Calculated properties

A neutral S vacancy (site 3 of 3) in NbWS3Se in P3m1 (under +2% of biaxial strain in the (0001) plane, 24-atom cell) was studied in PBE+D3(BJ) (remark: doubtful), where its density of states N(E) averaged over approximately EF ± 0.4 eV equals 0.461 states/eV per atom.
S_As in Sb3AsSe3 in R3m, no. 160 (substituted fraction x = 1/4) was studied in PBEsol+D3(BJ), where its total spin moment ms of the cell equals 0.998 μ_B and its largest local magnetic moment (spin contribution) equals 0.110 μ_B.
ordered Mg0.5Cd0.5S in R-3m, no. 166 was studied in r2SCAN, where its calculated smallest valence-to-conduction band gap at the same k-point equals 2.127 eV.
A (0001) film of Cu3Sn (thickness ≈ 8 Å, Rh substituted for the outermost Sn) was studied in PBE, where its calculated VBM–CBM gap equals 0.00 eV.
Within PBEsol, Cl_C (next to 2 Nb and 4 Ta) in TaNbC in P2/m, no. 10 (+1% biaxial strain in the (001) plane ({10-10} of the parent hexagonal lattice), 12.5% Cl doping) is found to have a unit cell dimension a of 4.981 Å, a b of 3.133 Å, a c lattice constant of 5.426 Å, a doped-site bond distance d_avg, averaged over the 6 nearest neighbours of 2.361 Å and a relative change in volume per atom of 1.744 %.
Mn_W (site 1 of 2) in TaW2Mo2C5 in P3m1, no. 156 (dopant: Mn, 25%) was studied in PBE, where its density of states N(E) averaged over approximately EF ± 0.4 eV equals 0.350 states/eV per atom.
Within PBEsol, LiAg3 in Pm-3m, no. 221 is found to have a ΔHf of -0.14 eV/atom.
Co_i^{0} in CaCoAuAl9 in P-6m2, no. 187 (24-atom supercell) was studied in PBEsol, where its maximum change in position of a host atom equals 0.715 Å.
Within PBE, the (110) facet of zircon-type lutetium(III) phosphate (4.8 Å thin film) is found to have an ionization potential of 7.45 eV.
Within PBEsol, RuCoSi2 in P21 is found to have a net spin moment of 0.19 Bohr magnetons per atom.
Within optB86b-vdW, Pt3SSe5 in Cm is found to have a density of states N(E) averaged over approximately EF ± 0.2 eV of 0.200 states/eV per atom.
Within SevenNet-l3i5 (machine-learned potential), LaNiPt4 in Cmmm, no. 65 is found to have an incompressibility of 163 GPa.
A (100) film of Au5Ag (roughly 14 Å in thickness, a {111} face of the cubic parent, outermost gold substituted with zinc) was studied in PBE (remark: doubtful), where its density of states N(E) averaged over approximately EF ± 0.2 eV equals 0.368 states/eV per atom.
The (10-10) facet of wurtzite gallium mononitride in P63mc, no. 186 (11.2 Å thin film) was studied in PBE, where its average distance from each atom to its closest neighbor equals 1.911 Å, its separation of the film's two opposite outermost atomic planes equals 9.275 Å and its minimum distance between any two atoms equals 1.829 Å.
The (100) surface of ZrTiSi2 in Pmn21 (7.5 Å film) was studied in PBEsol (remark: doubtful: it includes the strain energy of another functional's geometry), where its surface energy per unit area equals 2.06 J/m^2.
Within HSE06, a sheet of ordered SnS0.5Se1.5 in Pm, no. 6 (N = 2 layers) (remark: doubtful) is found to have an ionization potential of 6.61 eV.